With r2SCAN, we obtain for Mn2BiSb [P-6m2] a self-consistent r2SCAN energy-product limit of 190 kJ/m³ and a magnetisation μ_0M computed with the r²SCAN functional of 0.98 T.